Simulation summary

Task: estimate the dielectric-dependent r2SCAN hybrid on r2SCAN geometries result for N on As's site at the Ga core of the Lomer edge dislocation in cubic gallium arsenide (space group F-43m) (Burgers vector 1/2⟨110⟩, line along ⟨110⟩, glide plane (001), core structure: 5/7 ring, one defect per 16.0 Å of line) (remark: the same calculation in r2SCAN missed its lab check in Si; the crystal between the cell's cores is strongly sheared).
Answer: Eb to the dislocation (q = 0, Eb > 0 attractive) 1.17 eV

Q: What does CCSD(T) with measured sublimation enthalpies give for the reaction PtF6(g) + 3 N2H4(g) → Pt(s) + 3 NHNH(g) + 6 HF(g)?
A: The ΔrH(298 K) is -8.35 eV.